Cmc21 Ca3Ti2O7 (100) covered by P4/nmm BiOCl (001)
functional: r²SCAN+rVV10
ideal work of separation: 0.51 J/m²
closest atomic contact across the interface: 2.86 angstrom
potential step due to the interface dipole: 0.14 eV

P-3m1 SrMg2Bi2 (0001) covered by Pbam Ti9Se2 (010)
functional: r²SCAN+rVV10
remark: this method failed a lab check: work of separation
ideal work of separation: 1.21 J/m²

Amm2 BaTiO3 (010) covered by P-3m1 SrMg2As2 (0001)
functional: r²SCAN+rVV10
ideal work of separation: 0.95 J/m²
closest atomic contact across the interface: 1.95 angstrom
potential step due to the interface dipole: 0.62 eV

I4/mmm Ca4P2O(001) on Ia-3 Lu2O3(100)
functional: r²SCAN+rVV10
ideal work of separation: 1.91 J/m²
closest atomic contact across the interface: 2.20 angstrom
potential step due to the interface dipole: 1.68 eV